## Y2PrK3Te6 (C2/m)
r²SCAN+rVV10 results
electron effective mass m_e* along the b direction: 0.43 m_0
electron effective mass along a: 0.43 m_0
m_e* (⊥ ab): 0.74 m_0

## InNb2 (I4/mmm)
DFT (r2SCAN) results
remark: metallic, and in good metals electrons carry most of the heat
Wiedemann–Franz electronic thermal conductivity at 300 K: 25 W/m·K
Pugh's ductility index (B/G): 1.98
speed of longitudinal sound waves: 5.26 km/s
shear wave velocity: 2.89 km/s
average acoustic velocity: 3.22 km/s
Debye temp.: 357 K
minimum lattice contribution to the thermal conductivity: 0.85 W/m·K

## Ni4ZrSc5 (P4/mmm)
DFT (r2SCAN) results
N(E_F): 0.73 per eV per atom

## BiAlMg6 (Amm2)
DFT (r2SCAN) results
ρλ figure of merit along the worst transport axis: 15.6 ×10⁻¹⁶ Ω m²

## Zn2Sr3Sb4 (C2/m)
r²SCAN+rVV10 results
solar absorptance of an opaque sample: 64 %
visible light transmittance of a 10 nm film: 32 %
energy width ΔE of the hyperbolic window: 0.21 eV
interband ε_2 averaged over 800–2500 nm: 2.2

## TlRb5Cl6 (C2/m)
hybrid DFT (HSE06) results
theoretical bandgap energy: 5.56 eV

## GaPt4Nb9 (I4/mcm)
DFT (r2SCAN) results
E_f: -0.52 eV per atom

## VO2F (Cc)
DFT (r2SCAN) results
mean atomic volume: 12.2 Å³ per atom